Ca2TiNbO6 (space group P4/mmm, #123) | MACE-MPA-0 (machine-learned potential) | lowest q = 0 optical phonon frequency ν_opt (minus sign if imaginary) -114.9 cm-1
Hf3Ge3N8 (space group R3, #146) | PBE | calculated Eg^dir 2.395 eV
K5AuO2I2 (space group Pbam, #55), P = 4 GPa | WC | calculated Eg^dir 2.548 eV
Ga4InP4As (space group R3m, #160) | PET-MAD-S 1.6 (machine-learned potential) | lowest q = 0 optical phonon frequency ν_opt (minus sign if imaginary) 46.39 cm-1